Simulation summary

Q: What does r2SCAN meta-GGA give for Zn_Ga–Li_Ga in monoclinic gallium sesquioxide (charge-state-specific ground-state geometry) (remark: the pair may not be bound; the supercell may bias an open shell's anisotropy; not checked against measurements)?
A: The rate of change of the formation energy with equibiaxial tensile strain in (001), charge -2, Fermi level at the top of the valence band is -109 meV/% and the formation energy strain slope, uniaxial tension ∥ [100], q = -2, EF − E_VBM = 0 is -34 meV/%.

Q: What does RPBE give for S_Ni at the NiSi₂(111) (Si-terminated)/TiN(111) (N-terminated) coincidence interface (solute coverage 1 atom per 0.88 nm², 7:12 coincidence cell, 10.9° rotation, TiN strained -2.8% and -2.8%) (remark: the same calculation in r2SCAN missed its lab check; an idealized interface, with no sites tried inside the TiN; the fracture surfaces are metastable; the conductor would break within itself first)?
A: The Rice-Wang ΔW_sep per solute, solute retained on the cleaved NiSi₂ surface (< 0 embrittling) is -2.23 eV.

Task: estimate the r2SCAN ΔSCF result for an O atom (neighbours Ga at 1.82 Å (which has 4 O), Ga at 1.85 Å (4 O), Ga at 1.91 Å (4 O); 2.44 Å from the defect) at an O vacancy (charge +2; the missing O was bonded to 3 Ga; nearest metals Ga at 2.1 Å, Ga at 2.4 Å, Ga at 3.0 Å, Ga at 3.1 Å and Ga at 3.6 Å) in a-In-Ga-O (cation ratio In:Ga = 1:5) (remark: not checked against measurements; a learned potential made the glass; includes a lasting rearrangement of the glass; without the cell's charged background, about 0.2 eV higher per unit of positive charge).
Answer: O 1s BE shift vs. mean O BE of the defect-free film 0.82 eV

Q: What does r2SCAN meta-GGA give for Sb migration by the vacancy mechanism in Ru in P63/mmc (on Ru's site, paired with a vacancy of Ru)?
A: The q_Bader(Sb) at the transition state is 0.41 e, the μ(Sb) at the transition state is 0 μB, the saddle-point relaxation volume is 4.4 Å³ and the minimum Sb-Ru distance at the transition state is 2.51 angstrom.

Task: estimate the PBEsol on HSE06 geometries result for a vanadium interstitial in zincblende SiGe (an ordered alloy, charge 0, spin 1/2, about C3v symmetry, nucleus: Si with 4 Ge at 2.39 to 2.48 Å and 1 V at 2.43 Å, 2.43 Å from the atom with the most spin, mean of 3 alike) (remark: the ground state is unsure; the isotropic part lacks core polarization).
Answer: isotropic ²⁹Si hyperfine parameter A_iso 22.4 MHz and anisotropic HF interaction constant b for ²⁹Si (defined by A∥ = a + 2b) 0.17 MHz

Q: What does HSE06 hybrid DFT give for N-on-O substitution close to the Al₂O₃/Al₀.₂₅Ga₀.₇₅N(0001) heterointerface (1.0 Å from interface 1 into the amorphous Al₂O₃ layer, Ga-polar Al₀.₂₅Ga₀.₇₅N(0001) in contact with a-Al₂O₃, site with 2 Al, 1 Ga nearest neighbours) (remark: one site in one model)?
A: The net spin moment, q = +1 is 0.00 μB, the shortest bond distance from the N atom, to a neighbouring O, charge state +1 is 1.488 angstrom and the IAO charge of the N atom, charge state +1 is -0.59 e.

Task: estimate the r2SCAN with semicore states result for an O atom (bonded to 2 In and 1 Ga at 1.82 to 2.34 Å) in a-In-Ga-O (cation ratio In:Ga = 1:1) (defect-free, melt-quenched sample 6) (remark: such values missed their lab check; a learned potential made the glass).
Answer: ¹⁷O quadrupole coupling constant (C_Q) 3.68 MHz

Q: What does harmonic transition-state theory on r2SCAN+rVV10//rev-vdW-DF2 give for dissociation of MoO₂(acac)2* into MoO(acac)2* and O* on Mo(110) predosed with 11.4 Si per nm² (1.75 nm² cell, acac: acetylacetonate) (remark: the same calculation in rev-vdW-DF2 missed its lab check on clean surfaces' barriers; the surface itself rearranges; only an estimate, as no saddle converged; may be too fast, as any rise to the separated fragments isn't counted)?
A: The log10(kf/s⁻¹) at 200 °C is -0.8, the log10(kf/s⁻¹) at 300 °C is 1.5, the log10(kf/s⁻¹) at 400 °C is 3.1 and the log10 of the reactive uptake coefficient per gas-surface collision at T = 300 °C is 0.0.